We ran transition-state theory on ωB97M(2)//PBE0-D3(BJ) on the gas-phase reaction Ag(NMe2) → AgH + MeN=CH2 (remark: not checked against measurements) and found that its log10(k∞/s⁻¹) at 200 °C is -2.9, its log10(k∞/s⁻¹) at 300 °C is 0.0 and its log10(k∞/s⁻¹) at 400 °C is 2.0.